DFT results

Measurements on SiSe2 (phase not stated) find a band gap of 2.4 eV.
Task: estimate the hybrid DFT (HSE06) result for SiSe2 in Ibam.
Answer: theoretical E_gap 2.92 eV

Q: What does band alignment (HSE06, as a correction to r2SCAN+rVV10) give for the (001) surface plane of Tb6IrI10 in P-1 (remark: 4f levels left out)?
A: The minimum band offset relative to silicon (HSE06) is -1.18 eV, the energy barrier for hole transfer from silicon at the most stable face with the HSE06 hybrid functional is -1.18 eV and the CBO vs Si (HSE06, most stable facet) is 0.50 eV.

Q: What does DFT (r2SCAN) give for CaHf4Ge4 in P21/c?
A: The magnetic moment is 0.00 μ_B/atom.

Task: estimate the DFT (r2SCAN) result for Tl2Ni3Fe3Te6 in P-6.
Answer: magnetic moment 0.00 μ_B/atom

Task: estimate the DFT (r2SCAN) result for the (100) surface plane of Ba4Al5SiAsO12 in I-4.
Answer: surface energy 1.06 J m-2

Task: estimate the DFT (r2SCAN) result for Mn3Al2B in P4132.
Answer: magnetic moment 1.29 μ_B/atom

Task: estimate the DFT (r2SCAN) result for Sr8Ru15As16 in P-4m2.
Answer: magnetic moment 0.00 μ_B/atom

Task: estimate the DFT (r2SCAN) result for NaLi3S2 in P21/m.
Answer: heat of formation -1.42 eV atom⁻¹

Q: What does r2SCAN+rVV10 give for the (100) surface plane of GaGe2Bi in I-42d?
A: The surface energy is 0.73 J m-2.

Task: estimate the DFT (r2SCAN) result for KBaCu4S4 in Cmmm.
Answer: elastic shear modulus 26 GPa and modulus of elasticity in tension 68 GPa

Task: estimate the r2SCAN+rVV10 result for LiNiCuZnSb2 in P4/nmm.
Answer: crystallographic density Dx 7.23 g/cm³, ΔE vs. competing phases 62 meV/atom, energy of cohesion 3.24 eV atom⁻¹ and DOS at EF 0.33 per eV per atom

Task: estimate the DFT (r2SCAN) result for Nd3BeAlS7 in P63.
Answer: elastic shear modulus 31 GPa and modulus of elasticity in tension 80 GPa

Task: estimate the r2SCAN+rVV10 result for KNa2Te in R3m (remark: with most of the surface rearranged).
Answer: average surface energy γ_avg of the Wulff particle 0.17 J m-2, Wulff area ratio A_{hkl}/A_total for the dominant form 47 %, flatness of the crystal's equilibrium form 1.28, elongation of the Wulff shape 1, ECS sphericity 0.90 and formation energy of a 5 nm nanoparticle -0.658 eV atom⁻¹

Q: What does the study of a defect (r2SCAN, against HSE06's band edges, with one trapped carrier's self-interaction removed) give for Ag on Zn's site in Zn2SnS4 in I-4?
A: The mid-gap defect formation energy in the most favourable chemical-potential limit is 0.43 eV.

Task: estimate the r2SCAN+rVV10 result for BaPb2S3 in Immm.
Answer: magnetic moment 0.00 μ_B/atom

Q: What does DFT (r2SCAN) give for the (001) surface plane of KBaSiTe3 in C2/m?
A: The surface energy is 0.19 J m-2.

Task: estimate the DFT (r2SCAN) result for Ir3Be2Si in P-3m1.
Answer: incompressibility 284 GPa

Q: What does hybrid DFT (HSE06) give for ordered In0.75Ga0.25N in Cm?
A: The theoretical direct band gap is 1.04 eV.

Task: estimate the DFT (r2SCAN) result for Sc10Zr5Ru10Ag9Si in I4.
Answer: volume per atom 17.5 A^3/atom

Q: What does r2SCAN+rVV10 give for RaBaAs in R3m?
A: The heat of formation is -1.00 eV atom⁻¹.

Task: estimate the DFT (r2SCAN) result for the (100) surface of Ca2BCN in Cmcm.
Answer: valence band maximum below the vacuum level 3.47 eV

Q: What does r2SCAN+rVV10 give for CsMo30Sb12P24 in Pm?
A: The crystallographic density Dx is 6.76 g/cm³, the ΔE vs. competing phases is 49 meV/atom, the energy of cohesion is 4.97 eV atom⁻¹ and the DOS at EF is 0.50 per eV per atom.

Q: What does r2SCAN+rVV10 give for Rb5Sc4O8 in Cmmm?
A: The incompressibility is 20 GPa.

Q: What does DFT (r2SCAN) give for dicalcium diarsenate (Ca2As2O7) in P-1?
A: The stabilization energy due to electron self-trapping is 0.85 eV, the electron polaron level depth (E_CBM − ε_pol) is 3.14 eV and the electron self-trapping energy at a metal or metalloid site is 0.85 eV.

Q: What does r2SCAN+rVV10 give for GeSbTe2I in P321?
A: The magnetic moment is 0.00 μ_B/atom.

Task: estimate the BEEF-vdW result for CaY2Ir2GeSi2 in Cmcm (compare: mixture).
Answer: BEEF-vdW formation energy -0.909 eV atom⁻¹, BEEF-vdW ensemble standard deviation of the formation energy 0.088 eV atom⁻¹, uncertainty in the energy above the competing-phase mixture 24 meV/atom and fraction of the ensemble in which it is lower in energy than the mixture of competing phases 5 %

Q: What does DFT (r2SCAN) give for the (112) surface of NaAlSiSe4 in I-4?
A: The surface energy is 0.46 J m-2.

Task: estimate the DFT (r2SCAN) result for the (103) surface plane of K16Hg5Te8 in P4/mmm.
Answer: surface energy 0.24 J m-2

In experiments on BaSi2O5 (sanbornite (β, orthorhombic), Pnma), the density is 3.7 g/cm³.
Task: estimate the DFT (r2SCAN) result for barium disilicate (BaSi2O5) in P21/c.
Answer: crystallographic density Dx 3.88 g/cm³, ΔE vs. competing phases 43 meV/atom and energy of cohesion 6.33 eV atom⁻¹

Q: What does TASK give for CaMgAl2Si2N6 in Pc?
A: The theoretical direct–fundamental bandgap difference (TASK) is 0.03 eV.

Task: estimate the DFT (r2SCAN) result for MgScCrS4 in Imma.
Answer: incompressibility 80 GPa

Task: estimate the DFT (r2SCAN) result for the (001) surface of Y6CdTcSi8O28 in P1 (remark: may be polar).
Answer: surface energy 1.14 J m-2